First-principles data

Q: What does a search for hops corrected in HSE06 (with a learned potential, which alone relaxed some or all structures) give for LiCuIn<sub>2</sub>Te<sub>4</sub> in I-4 (ion: Li, by: interstitial, directions: 1)?
A: The migration barrier for interstitial Li along the easiest path, by HSE06 is 0.34 eV.